Simulation summary

compound; system; functional; remark; result
amorphous phase of In-Ga-Zn-O with 1:4:1 cation stoichiometry; nearest metal to an H on metal at an O vacancy holding two H (charge 0); LAK on r²SCAN geometries; "such values missed their lab check; a learned potential made the glass; some sites include a lasting rearrangement of the glass"; "average absolute value of e²qQ/h (C_Q) for ⁷¹Ga at 11 such sites occupied by gallium 22.9 MHz; absolute ⁷¹Ga C_Q (lowest of 11 sites where that metal is Ga) 17.0 MHz; maximum absolute ⁷¹Ga quadrupolar coupling constant C_Q among 11 sites where that atom is Ga 28.7 MHz; 1σ spread in the absolute ⁷¹Ga quadrupole coupling constant C_Q across 11 sites where the atom is Ga 4.3 MHz"
gas-phase dissociative ionization e⁻ + Mo(acac)3 → Mo(acac)2⁺ + acac + 2 e⁻; acac: acetylacetonato; PBE0-D3(BJ)//ωB97X-D3(BJ); not checked against measurements; thermodynamic threshold (T = 0 K) 9.83 eV